DFT results

Compound & System & Method & Remark & Result \\
\hline
aqueous-phase reaction SiH$_{3}$-SiH$_{3}$ + NH$_{2}$O⁻ (Si–Si cleavage, Si cluster model) & 3 further explicit waters, etchant at 1 mol/L & ωB97M-V/C-PCM//B3LYP-D4 & this method missed its lab check & Gibbs free energy of the reactant complex relative to the separated reactants at 25 °C 18.5 kJ/mol; free energy of the product complex with respect to the isolated reactants at 25 °C -83.7 kJ/mol \\
aqueous Si(OH)$_{3}$-OSiH$_{3}$ + H$_{2}$O$_{2}$ reaction (Si–O cleaved, etchant O–O bond preserved, SiO$_{2}$ cluster model) & 3 further explicit waters, etchant at 1 mol/L, associative path & LC-ωPBE-D3(BJ)/SMD//B3LYP-D4 & this method missed its lab check & Gibbs free energy of the reactant complex relative to the separated reactants at 25 °C 22.6 kJ/mol; ΔG(INT) vs. separated reactants (adduct, 25 °C) 80.9 kJ/mol; G(TS2) − G(separated reactants) for Si–O bond breaking with H transfer at 25 °C 97.7 kJ/mol; free energy of the product complex with respect to the isolated reactants at 25 °C 52.7 kJ/mol \\
rupture of the Hf–O linkage of Hf(OH)$_{3}$–OSi(OH)$_{3}$ (a molecular model of hafnium silicate) on reaction with HF in water & 3 further explicit waters, etchant at 1 mol/L, a path on which the metal first binds the new group & LC-ωPBE-D3(BJ)/SMD//B3LYP-D4 & this method missed its lab check; includes the metal's uptake of water; the metal may hold too few waters; forms with a further bridge, which can be much lower, were left out & Gibbs free energy of the reactant complex relative to the separated reactants at 25 °C -57.4 kJ/mol; activation free energy from the separated reactants to the first transition state (Hf–F bond formation) at 25 °C -0.9 kJ/mol; ΔG(INT1) at 25 °C relative to separated reactants (scissile bond intact, incoming non-water ligand coordinated to the metal) -82.3 kJ/mol; Gibbs free energy of TS2 (2 H transfers) relative to the separated reactants at 25 °C -49.7 kJ/mol; ΔG(separated reactants → Int2) at 25 °C, with the bond still intact and a new ligand other than water on the metal -50.5 kJ/mol; G(TS3, Hf-O breaking) − ΣG(isolated reactants) at 25 °C -21.5 kJ/mol \\
aqueous cleavage of the Ti-N bond of Ti(OH)3-NHTi(OH)3 (a cluster model of the oxidised surface of a nitride of Ti) by water (helped by NH3) & 3 further explicit waters, etchant at 1 mol/L, hydrolysis & ωB97M-V/C-PCM//B3LYP-D4 & this method missed its lab check; includes the metal's uptake of water; the metal may hold too few waters; forms with a further bridge, which can be much lower, were left out & Gibbs free energy of the reactant complex relative to the separated reactants at 25 °C -41.2 kJ/mol; G(TS) − ΣG(isolated reactants) for Ti–N bond cleavage at 25 °C -13.8 kJ/mol; free energy of the product complex with respect to the isolated reactants at 25 °C -105.1 kJ/mol \\
cleavage of the Ge–Si bond by aqueous OH⁻ in the Ge(SiH$_{3}$)(OH)$_{2}$-SiH$_{3}$ cluster model of SiGe & 3 further explicit waters, etchant at 1 mol/L, associative path & ωB97M-V/SMD//B3LYP-D4 & this method missed its lab check & Gibbs free energy of the reactant complex relative to the separated reactants at 25 °C 12.6 kJ/mol; G(TS1) − G(separated reactants) for Ge–O bond formation with H transfer at 25 °C 34.4 kJ/mol; ΔG(INT1, adduct) at 25 °C relative to separated reactants 24.5 kJ/mol; relative free energy of TS2 at 25 °C (Ge-Si cleavage, separated reactants taken as zero) 69.1 kJ/mol; G$_{rel}$ of intermediate 2 after bond scission and attachment of a new group to the center (25 °C, reference: separated reactants) 66.9 kJ/mol; free energy of the H-transfer transition state TS3 relative to the isolated reactants at 25 °C 77.1 kJ/mol \\
aqueous cleavage of the Si-Si bond of Si(OSiH3)(SiH3)(OH)-SiH3 (a cluster model of silicon with oxygen) by HF2⁻ & 3 further explicit waters, etchant at 1 mol/L, associative path & PBE0-D3(BJ)/SMD//B3LYP-D4 & this method missed its lab check & Gibbs free energy of the reactant complex relative to the separated reactants at 25 °C 20.4 kJ/mol; relative Gibbs free energy of TS1 (Si-F bond forming and 2 H transfers, 25 °C, separated reactants set to zero) 42.6 kJ/mol; ΔG(INT1, adduct) at 25 °C relative to separated reactants 39.0 kJ/mol; Gibbs free energy of TS2 (Si–Si bond cleavage) relative to the separated reactants at 25 °C 55.8 kJ/mol; G$_{rel}$ of intermediate 2 after bond scission and attachment of a new group to the center (25 °C, reference: separated reactants) 42.4 kJ/mol; free energy of the H-transfer transition state TS3 relative to the isolated reactants at 25 °C 43.8 kJ/mol \\
reaction in which HOCl oxidizes the Si-Si bond of the silicon model cluster SiH(SiH$_{3}$)$_{2}$-SiH$_{3}$ in water & 3 further explicit waters, etchant at 1 mol/L, one-step oxidation & ωB97M-V/SMD//B3LYP-D4 & this method missed its lab check & Gibbs free energy of the reactant complex relative to the separated reactants at 25 °C 27.6 kJ/mol; Gibbs energy of the transition state relative to the separated reactants (2 Si-O bonds form, Si-Si breaks and O-Cl breaks, 25 °C) 107.3 kJ/mol; free energy of the product complex with respect to the isolated reactants at 25 °C -381.2 kJ/mol \\
Ge-Si bond breaking by H2O, with assistance from HF, in the water-solvated Ge(SiH$_{3}$)(OH)$_{2}$-SiH$_{3}$ cluster model of SiGe & 3 further explicit waters, etchant at 1 mol/L, direct path with no adduct & LC-ωPBE-D3(BJ)/SMD//B3LYP-D4 & this method missed its lab check & Gibbs free energy of the reactant complex relative to the separated reactants at 25 °C 21.1 kJ/mol; ΔG‡ relative to separated reactants (Ge-O forming, Ge-Si breaking, H transfer, 25 °C) 172.7 kJ/mol; free energy of the product complex with respect to the isolated reactants at 25 °C -0.5 kJ/mol \\
Si-Si bond cleavage in SiHF$_{2}$-SiH$_{3}$ (a cluster model of silicon) by F⁻ in aqueous solution & 3 further explicit waters, etchant at 1 mol/L, associative path & PBE0-D3(BJ)/SMD//B3LYP-D4 & this method missed its lab check & Gibbs free energy of the reactant complex relative to the separated reactants at 25 °C 35.1 kJ/mol; activation free energy from the separated reactants to the first transition state (Si–F bond formation) at 25 °C 34.1 kJ/mol; ΔG(INT1, adduct) at 25 °C relative to separated reactants -8.3 kJ/mol; relative free energy of TS2 at 25 °C (Si-O bond formation, separated reactants taken as zero) 26.8 kJ/mol; free energy of intermediate 2 (an adduct) with respect to the isolated reactants at 25 °C 23.7 kJ/mol; Gibbs energy of the third transition state relative to the separated reactants (Si-Si breaks, 25 °C) 60.2 kJ/mol \\
Ga–O bond cleavage in Ga(OH)$_{2}$(H$_{2}$O)-OGa(OH)$_{2}$(H$_{2}$O) (Ga$_{2}$O$_{3}$ cluster model) by HF$_{2}$⁻ and NH$_{4}$⁺ in aqueous solution & 3 further explicit waters, etchant at 1 mol/L, its parts already together, a path on which the metal first binds the new group & ωB97M-V/SMD//B3LYP-D4 & this method missed its lab check; includes the metal's uptake of water; the metal may hold too few waters; forms with a further bridge, which can be much lower, were left out & Gibbs free energy of the reactant complex relative to the separated reactants at 25 °C -8.1 kJ/mol; activation free energy from the separated reactants to the first transition state (Ga–F bond formation) at 25 °C 13.4 kJ/mol; ΔG(INT1) at 25 °C relative to separated reactants (scissile bond intact, incoming non-water ligand coordinated to the metal) -15.5 kJ/mol; relative free energy of TS2 at 25 °C (Ga-F bond formation, separated reactants taken as zero) 1.1 kJ/mol; ΔG(separated reactants → Int2) at 25 °C, with the bond still intact and a new ligand other than water on the metal -45.6 kJ/mol; G(TS3, Ga-O breaking) − ΣG(isolated reactants) at 25 °C -14.2 kJ/mol \\
the aqueous cleavage of the Si-N bond of Si(NHSiH3)2(NH2)-NH2 (a cluster model of silicon nitride) by HF & 3 further explicit waters, etchant at 1 mol/L, associative path & PBE0-D3(BJ)/SMD//B3LYP-D4 & this method missed its lab check & Gibbs free energy of the reactant complex relative to the separated reactants at 25 °C -7.7 kJ/mol; activation free energy from the separated reactants to the first transition state (Si–F bond formation) at 25 °C 18.2 kJ/mol; ΔG(INT1, adduct) at 25 °C relative to separated reactants -43.9 kJ/mol; free energy of intermediate 2 (an adduct) with respect to the isolated reactants at 25 °C -43.2 kJ/mol; relative free energy of TS2 at 25 °C (Si-N cleavage, separated reactants taken as zero) -19.7 kJ/mol; free energy of the product complex with respect to the isolated reactants at 25 °C -84.9 kJ/mol \\
aqueous-phase Ge–O bond scission by HF + H$_{3}$O⁺ in the GeO$_{2}$ model cluster Ge(OH)F$_{2}$-OGe(OH)$_{3}$ & 3 further explicit waters, etchant at 1 mol/L, its parts already together, associative path & ωB97M-V/SMD//B3LYP-D4 & this method missed its lab check & Gibbs free energy of the reactant complex relative to the separated reactants at 25 °C 27.9 kJ/mol; ΔG(INT1, adduct) at 25 °C relative to separated reactants -9.6 kJ/mol; relative free energy of TS2 at 25 °C (Ge-O bond formation, separated reactants taken as zero) 11.4 kJ/mol; free energy of intermediate 2 (an adduct) with respect to the isolated reactants at 25 °C -13.7 kJ/mol; G$_{rel}$ of the 3rd intermediate (adduct, T = 25 °C, zero at isolated reactants) -18.8 kJ/mol; ΔG(separated reactants → TS4) at 25 °C (H transfer with Ge–O bond breaking) 12.2 kJ/mol \\
breaking of the silicon-silicon bond in Si(SiH$_{3}$)$_{2}$(OH)-SiH$_{3}$ (a molecular model of silicon) by HF under aqueous conditions & 1 further explicit water, etchant at 1 mol/L, associative path & ωB97M-V/SMD//B3LYP-D4 & this method missed its lab check & Gibbs free energy of the reactant complex relative to the separated reactants at 25 °C 19.7 kJ/mol; G(TS1) − G(separated reactants) for Si–F bond formation with H transfer at 25 °C 95.4 kJ/mol; ΔG(INT1, adduct) at 25 °C relative to separated reactants 61.8 kJ/mol; G$_{rel}$ of intermediate 2 after bond scission and attachment of a new group to the center (25 °C, reference: separated reactants) 125.1 kJ/mol; free energy of the H-transfer transition state TS3 relative to the isolated reactants at 25 °C 137.1 kJ/mol; free energy of the product complex with respect to the isolated reactants at 25 °C -90.5 kJ/mol \\
the aqueous cleavage of the Si-Cl bond of Si(SiH3)3-Cl (a cluster model of silicon after a halogen's etch) by F⁻ & no further explicit waters, etchant at 1 mol/L, direct path with no adduct & LC-ωPBE-D3(BJ)/SMD//B3LYP-D4 & this method missed its lab check; with so few waters the separated reactants lie too high, so the etchant seems too reactive & Gibbs free energy of the reactant complex relative to the separated reactants at 25 °C 17.7 kJ/mol; free energy of the product complex with respect to the isolated reactants at 25 °C -91.4 kJ/mol \\
the aqueous cleavage of the Si-O bond of Si(OH)2F-OSi(OH)3 (a cluster model of SiO2) by HF2⁻ & 3 further explicit waters, etchant at 1 mol/L, associative path & r2SCAN-D4/SMD//B3LYP-D4 & this method missed its lab check & Gibbs free energy of the reactant complex relative to the separated reactants at 25 °C -23.5 kJ/mol; G(TS1) − G(separated reactants) for Si–F bond formation with H transfer at 25 °C 4.3 kJ/mol; ΔG(INT1, adduct) at 25 °C relative to separated reactants -11.8 kJ/mol; free energy of intermediate 2 (an adduct) with respect to the isolated reactants at 25 °C 10.4 kJ/mol; G(TS3, Si-O breaking) − ΣG(isolated reactants) at 25 °C 23.0 kJ/mol; free energy of the product complex with respect to the isolated reactants at 25 °C -22.7 kJ/mol \\
the aqueous cleavage of the Si-O bond of Si(OH)2F-OSi(OH)3 (a cluster model of SiO2) by water (helped by NH3) & 3 further explicit waters, etchant at 1 mol/L, associative path & LC-ωPBE-D3(BJ)/SMD//B3LYP-D4 & this method missed its lab check & Gibbs free energy of the reactant complex relative to the separated reactants at 25 °C -4.8 kJ/mol; activation free energy from the separated reactants to the first transition state (Si–O bond formation) at 25 °C 41.3 kJ/mol; ΔG(INT1, adduct) at 25 °C relative to separated reactants 32.5 kJ/mol; Gibbs free energy of TS2 (2 H transfers) relative to the separated reactants at 25 °C 34.9 kJ/mol; free energy of intermediate 2 (an adduct) with respect to the isolated reactants at 25 °C -3.4 kJ/mol; G(TS3, Si-O breaking) − ΣG(isolated reactants) at 25 °C 34.3 kJ/mol \\
cleavage of the Si–Ge bond by HF in water for the SiH$_{2}$(OH)-Ge(GeH$_{3}$)$_{3}$ cluster model of SiGe & 3 further explicit waters, etchant at 1 mol/L, associative path & ωB97M-V/C-PCM//B3LYP-D4 & this method missed its lab check & Gibbs free energy of the reactant complex relative to the separated reactants at 25 °C 31.5 kJ/mol; relative Gibbs free energy of TS1 (Si-F bond forming and 2 H transfers, 25 °C, separated reactants set to zero) 69.8 kJ/mol; ΔG(INT1, adduct) at 25 °C relative to separated reactants 68.6 kJ/mol; G$_{rel}$ of intermediate 2 after bond scission and attachment of a new group to the center (25 °C, reference: separated reactants) 44.3 kJ/mol; free energy of the H-transfer transition state TS3 relative to the isolated reactants at 25 °C 41.9 kJ/mol; free energy of the product complex with respect to the isolated reactants at 25 °C -59.0 kJ/mol \\
the aqueous cleavage of the Al-O bond of AlF2(H2O)-OAl(OH)2(H2O) (a cluster model of Al2O3) by OH⁻ & 3 further explicit waters, etchant at 1 mol/L, hydrolysis & LC-ωPBE-D3(BJ)/SMD//B3LYP-D4 & this method missed its lab check; includes the metal's uptake of water; the metal may hold too few waters; forms with a further bridge, which can be much lower, were left out & Gibbs free energy of the reactant complex relative to the separated reactants at 25 °C -53.8 kJ/mol; G(TS) − ΣG(isolated reactants) for Al–O bond cleavage at 25 °C -35.2 kJ/mol; free energy of the product complex with respect to the isolated reactants at 25 °C -51.2 kJ/mol \\
the aqueous cleavage of the Hf-O bond of Hf(OH)3-OHf(OH)3 (a cluster model of HfO2) by water (helped by NH3) & 3 further explicit waters, etchant at 1 mol/L, hydrolysis & r2SCAN-D4/SMD//B3LYP-D4 & this method missed its lab check; includes the metal's uptake of water; the metal may hold too few waters; forms with a further bridge, which can be much lower, were left out & Gibbs free energy of the reactant complex relative to the separated reactants at 25 °C -123.5 kJ/mol; G(TS) − ΣG(isolated reactants) for Hf–O bond cleavage at 25 °C -69.9 kJ/mol; free energy of the product complex with respect to the isolated reactants at 25 °C -75.1 kJ/mol \\
wet-etch step in which aqueous OH⁻ cleaves the SiC or SiCO model cluster Si(OH)$_{3}$-CH$_{2}$SiH$_{3}$ at the Si-C bond & 1 further explicit water, etchant at 1 mol/L, associative path & DLPNO-CCSD(T)/CBS//B3LYP-D4 plus ωB97M-V/SMD solvation & this method missed its lab check; with so few waters the separated reactants lie too high, so the etchant seems too reactive & Gibbs free energy of the reactant complex relative to the separated reactants at 25 °C -24.1 kJ/mol; G(TS1) − G(separated reactants) for Si–O bond formation with H transfer at 25 °C 30.9 kJ/mol; ΔG(INT) vs. separated reactants (adduct, 25 °C) 0.9 kJ/mol; Gibbs energy at 25 °C of the second transition state, where the Si–C bond is cleaved and hydrogen is transferred, referenced to infinitely separated reactants 65.0 kJ/mol; free energy of the product complex with respect to the isolated reactants at 25 °C -104.6 kJ/mol \\
the aqueous cleavage of the Ge-Ge bond of GeH(OH)2-GeH3 (a cluster model of germanium) by OH⁻ & 3 further explicit waters, etchant at 1 mol/L, associative path & PBE0-D3(BJ)/SMD//B3LYP-D4 & this method missed its lab check & Gibbs free energy of the reactant complex relative to the separated reactants at 25 °C 14.6 kJ/mol; activation free energy from the separated reactants to the first transition state (Ge–O bond formation) at 25 °C 36.8 kJ/mol; ΔG(INT1, adduct) at 25 °C relative to separated reactants 32.7 kJ/mol; Gibbs free energy of TS2 (Ge–Ge bond cleavage) relative to the separated reactants at 25 °C 66.8 kJ/mol; G$_{rel}$ of intermediate 2 after bond scission and attachment of a new group to the center (25 °C, reference: separated reactants) 51.6 kJ/mol; free energy of the H-transfer transition state TS3 relative to the isolated reactants at 25 °C 71.9 kJ/mol \\
the aqueous oxidation of the Si-Si bond of Si(SiH3)(OH)F-SiH3 (a cluster model of silicon) by H2O2 & 3 further explicit waters, etchant at 1 mol/L, multistep oxidation & DLPNO-CCSD(T)/CBS//B3LYP-D4 plus ωB97M-V/SMD solvation & this method missed its lab check & Gibbs free energy of the reactant complex relative to the separated reactants at 25 °C 25.2 kJ/mol; ΔG(INT) vs. separated reactants (adduct, 25 °C) 66.2 kJ/mol; Gibbs free energy of TS2 (Si–O formation, Si–Si and O–O cleavage, H transfer) relative to the separated reactants at 25 °C 90.9 kJ/mol; free energy of the product complex with respect to the isolated reactants at 25 °C -535.3 kJ/mol \\
Si-O bond breaking by HF$_{2}$⁻(aq) in a cluster model of hydrogen silsesquioxane (SiH$_{2}$(OSiH$_{3}$)-OSiH$_{3}$) & 3 further explicit waters, etchant at 1 mol/L, associative path & LC-ωPBE-D3(BJ)/SMD//B3LYP-D4 & this method missed its lab check & Gibbs free energy of the reactant complex relative to the separated reactants at 25 °C 37.5 kJ/mol; activation free energy from the separated reactants to the first transition state (Si–F bond formation) at 25 °C 49.3 kJ/mol; ΔG(INT) vs. separated reactants (adduct, 25 °C) 39.2 kJ/mol; G(TS2) − G(separated reactants) for Si–O bond breaking with H transfer at 25 °C 41.5 kJ/mol; free energy of the product complex with respect to the isolated reactants at 25 °C 15.7 kJ/mol \\
cleavage of the Ge–O bond by aqueous HF$_{2}$⁻ in the GeCl$_{3}$-OGeH$_{3}$ cluster model of GeO$_{2}$ & 3 further explicit waters, etchant at 1 mol/L, associative path & LC-ωPBE-D3(BJ)/SMD//B3LYP-D4 & this method missed its lab check & Gibbs free energy of the reactant complex relative to the separated reactants at 25 °C 34.5 kJ/mol; ΔG(INT1, adduct) at 25 °C relative to separated reactants 9.7 kJ/mol; Gibbs free energy ΔG at 25 °C of the second transition state, in which the Ge–O bond forms and hydrogen is transferred, referenced to infinitely separated reactants 31.2 kJ/mol; free energy of intermediate 2 (an adduct) with respect to the isolated reactants at 25 °C 9.9 kJ/mol; Gibbs free energy of TS3 (2 H transfers) relative to the separated reactants at 25 °C 14.6 kJ/mol; G$_{rel}$ of the 3rd intermediate (adduct, T = 25 °C, zero at isolated reactants) 8.9 kJ/mol \\
aqueous cleavage of the Ge-H bond of GeH(GeH3)2-H (a cluster model of germanium) by water (helped by F⁻) & 3 further explicit waters, etchant at 1 mol/L, direct path with no adduct & r2SCAN-D4/SMD//B3LYP-D4 & this method missed its lab check & Gibbs free energy of the reactant complex relative to the separated reactants at 25 °C 25.5 kJ/mol; Gibbs free energy of activation for Ge–O bond formation, Ge–H bond cleavage and H transfer at 25 °C relative to the separated reactants 144.6 kJ/mol; free energy of the product complex with respect to the isolated reactants at 25 °C 24.6 kJ/mol \\
the aqueous cleavage of the Si-O bond of Si(OSiH3)F2-OSiH3 (a cluster model of SiO2) by water & 3 further explicit waters, in pure water, associative path & r2SCAN-D4/SMD//B3LYP-D4 & this method missed its lab check & Gibbs free energy of the reactant complex relative to the separated reactants at 25 °C 21.6 kJ/mol; activation free energy from the separated reactants to the first transition state (Si–O bond formation) at 25 °C 38.7 kJ/mol; ΔG(INT1, adduct) at 25 °C relative to separated reactants 22.1 kJ/mol; free energy of intermediate 2 (an adduct) with respect to the isolated reactants at 25 °C 25.0 kJ/mol; free energy of the H-transfer transition state TS3 relative to the isolated reactants at 25 °C 32.0 kJ/mol; G$_{rel}$ of the 3rd intermediate (adduct, T = 25 °C, zero at isolated reactants) 35.7 kJ/mol \\
wet-chemical oxidation of SiGe by aqueous peracetic acid as modeled at the Si-H bond of the Si(GeH$_{3}$)$_{2}$(SiH$_{3}$)-H cluster & 3 further explicit waters, etchant at 1 mol/L, one-step oxidation & ωB97M-V/C-PCM//B3LYP-D4 & this method missed its lab check & Gibbs free energy of the reactant complex relative to the separated reactants at 25 °C 37.7 kJ/mol; free energy of the product complex with respect to the isolated reactants at 25 °C -376.1 kJ/mol \\
the aqueous cleavage of the Si-N bond of Si(NHSiH3)2(NH2)-NHSiH3 (a cluster model of silicon nitride) by OH⁻ & 3 further explicit waters, etchant at 1 mol/L, associative path & r2SCAN-D4/SMD//B3LYP-D4 & this method missed its lab check & Gibbs free energy of the reactant complex relative to the separated reactants at 25 °C 25.0 kJ/mol; activation free energy from the separated reactants to the first transition state (Si–O bond formation) at 25 °C 50.4 kJ/mol; ΔG(INT1, adduct) at 25 °C relative to separated reactants 27.3 kJ/mol; TS2 free energy referenced to the free reactants (H-transfer step, T = 25 °C) 43.6 kJ/mol; free energy of intermediate 2 (an adduct) with respect to the isolated reactants at 25 °C 44.4 kJ/mol; free energy of the product complex with respect to the isolated reactants at 25 °C -33.6 kJ/mol \\
the aqueous cleavage of the Si-Si bond of SiH(SiH3)2-SiH3 (a cluster model of silicon) by NH3 & 3 further explicit waters, etchant at 1 mol/L, direct path with no adduct & PBE0-D3(BJ)/SMD//B3LYP-D4 & this method missed its lab check & Gibbs free energy of the reactant complex relative to the separated reactants at 25 °C 29.4 kJ/mol; Gibbs energy of the transition state relative to the separated reactants (Si-N forms, Si-Si breaks and H transfer, 25 °C) 147.6 kJ/mol; free energy of the product complex with respect to the isolated reactants at 25 °C 29.5 kJ/mol \\
oxidation of the Ge–Ge bond in the Ge model cluster Ge(OH)$_{3}$-GeH$_{3}$ by aqueous H$_{2}$O$_{2}$ & 3 further explicit waters, etchant at 1 mol/L, multistep oxidation & r2SCAN-D4/SMD//B3LYP-D4 & this method missed its lab check & Gibbs free energy of the reactant complex relative to the separated reactants at 25 °C 14.8 kJ/mol; ΔG(INT) vs. separated reactants (adduct, 25 °C) 63.9 kJ/mol; Gibbs free energy of TS2 (Ge–O bond formation, Ge–Ge and O–O bond cleavage) relative to the separated reactants at 25 °C 74.8 kJ/mol; free energy of the product complex with respect to the isolated reactants at 25 °C -347.8 kJ/mol \\
wet-etch reaction in which aqueous OH⁻ breaks the Si-Si bond of silicon modeled as a SiF$_{3}$-Si(SiH$_{3}$)$_{3}$ cluster & 3 further explicit waters, etchant at 1 mol/L, associative path & r2SCAN-D4/SMD//B3LYP-D4 & this method missed its lab check & Gibbs free energy of the reactant complex relative to the separated reactants at 25 °C 38.5 kJ/mol; ΔG(INT1, adduct) at 25 °C relative to separated reactants -72.1 kJ/mol; Gibbs free energy of TS2 (Si–Si bond cleavage) relative to the separated reactants at 25 °C -37.3 kJ/mol; G$_{rel}$ of intermediate 2 after bond scission and attachment of a new group to the center (25 °C, reference: separated reactants) -52.2 kJ/mol; ΔG(INT3) vs. separated reactants (bond broken, new group on the center, 25 °C) -45.1 kJ/mol; G(TS4) − G(separated reactants) for H transfer at 25 °C -46.8 kJ/mol \\
cleavage of the Al–O bond by aqueous H$_{2}$PO$_{4}$⁻ in the Al(OH)$_{2}$(H$_{2}$O)-OAl(OH)$_{2}$(H$_{2}$O) cluster model of Al$_{2}$O$_{3}$ & 3 further explicit waters, etchant at 1 mol/L, a path on which the metal first binds the new group & PBE0-D3(BJ)/SMD//B3LYP-D4 & this method missed its lab check; includes the metal's uptake of water; the metal may hold too few waters; forms with a further bridge, which can be much lower, were left out & Gibbs free energy of the reactant complex relative to the separated reactants at 25 °C -27.0 kJ/mol; activation free energy from the separated reactants to the first transition state (Al–O bond formation) at 25 °C -9.8 kJ/mol; G(intermediate) − G(separated reactants) at 25 °C (bond intact, new non-aqua ligand on the metal) -55.9 kJ/mol; relative free energy of TS2 at 25 °C (Al-O cleavage, separated reactants taken as zero) -14.0 kJ/mol; free energy of the product complex with respect to the isolated reactants at 25 °C -44.2 kJ/mol \\